Computed values

At the r2SCAN level, Ga4P3N [R3m] (remark: without LO-TO splitting) shows a maximum zone-center phonon frequency (no LO-TO splitting) of 592 1/cm.

At the PBEsol level, Mg3HgO4 [P-6m2] shows an electron effective mass m* of 0.16 mₑ.

According to PBEsol, Ba2AlVO6 [Fm-3m] (remark: doubtful) has a hole effective mass m_h* harmonically averaged over directions of 1.287 mₑ.

At the LDA+U level, cubic WSrO₃ shows a D(E) averaged from about 0.4 eV below to about 0.4 eV above E_F of 0.332 states/eV per atom.

According to PET-OMAD-S (machine-learned potential), InBNP [R3m, #160] has a formation energy per atom of -0.22 eV per atom.

At the HSE06 level, Ge₃Sn [R3̄m, #166] shows a D(E) averaged from about 0.2 eV below to about 0.2 eV above E_F of 0.024 states/eV per atom.

According to LDA, Ti₄ScHf₃As₄ [I4mm, #107] (cell parameters taken from Hf₃ScTi₄P₄) has a calculated energy gap of 0.00 eV.

At the PET-OMat-S (machine-learned potential) level, Zn₂HgS₂Se [Imm2, #44] shows a frequency of the lowest Γ-point optical mode (negative values denote imaginary frequencies) of 33.26 1/cm, an average κ_L at 300 K of 1.877 W m⁻¹ K⁻¹ and a direction-averaged lattice contribution to the thermal conductivity at 300 K with every element isotopically pure of 1.910 W m⁻¹ K⁻¹.

At the r2SCAN level, SnBi₂CaO₆ [R3, #146] (uniaxially strained by +1% along [112̄0], zero transverse strain) (remark: without LO-TO splitting) shows a maximum zone-center phonon frequency (no LO-TO splitting) of 616 1/cm.

At the HSE06 level, MgCaS₂ [P4/mmm, #123] shows a unit-cell parameter a of 3.873 Å, a lattice parameter c of 5.475 Å, a mass density of 2.598 g/cm^3, an average nearest-neighbor distance of 2.737 Å, a min. S–1NN distance of 2.737 Å and a longest S–X distance (X = first-shell neighbor) of 2.739 Å.

In experiments on AlAs (phase not stated), the band gap is 2.22 eV (77 K, indirect). According to sX-LDA, AlAs [P4₂/mnm, #136] has a calculated energy gap of 1.70 eV.

At the WC level, GaInNa₂Te₄ [I4̄2m, #121] shows a hole effective mass m_h* harmonically averaged over directions of 0.894 mₑ.